Calculated properties

amorphous oxide of Ga and Zn in the atomic ratio 1:1, Zn atom (neighbours O at 1.85 and 2.04 Å; nearest metal Ga at 2.76 Å; 2.39 Å from the defect) with the most spin in its sphere at an O vacancy holding one H (charge 0; as H on metal; the missing O was bonded to 2 Ga and 1 Zn; nearest metals Ga at 1.8 Å, Ga at 2.0 Å, Zn at 2.4 Å, Ga at 3.6 Å and Ga at 3.7 Å) by DFT (r2SCAN) (remark: a learned potential made the glass; this form is never the stable one in HSE06) => s contribution to the local spin moment in the PAW sphere 0.148 electrons, p-electron spin moment of the atom within its PAW sphere 0.077 electrons, spin-up minus spin-down d occupation in the atom's PAW sphere -0.005 electrons
InGaZnO$_4$ (amorphous), In atom (neighbours O at 2.10, 2.10, 2.12, 2.22 and 2.33 Å; nearest metal Zn at 2.95 Å; 2.51 Å from the defect) at an O vacancy (charge +1; the missing O was bonded to 1 In and 3 Ga; nearest metals Ga at 2.0 Å, Ga at 2.3 Å, Ga at 2.4 Å, In at 2.5 Å and Ga at 3.7 Å) by HSE06 on r2SCAN geometries (remark: a learned potential made the glass; it may ionize in a larger cell; this form is never the stable one in HSE06) => s contribution to the local spin moment in the PAW sphere 0.004 electrons, p-electron spin moment of the atom within its PAW sphere 0.002 electrons, spin-up minus spin-down d occupation in the atom's PAW sphere 0.001 electrons
c-BP, Ni$_\text{B}$ defect by G0W0 from r2SCAN + r2SCAN relaxation energies (remark: less sure for a partly filled d or f shell; not converged with the cell's size; not checked against measurements) => E(+/0) - E$_{VBM}$ 0.47 eV, E(0/-) - E$_{VBM}$ 1.46 eV
monoclinic Ni$_5$La$_2$B$_4$ [#12], r2SCAN-relaxed structure, b < c < a by r2SCAN+SOC => Fermi velocity averaged over the Fermi surface 3.14 ×10⁵ m/s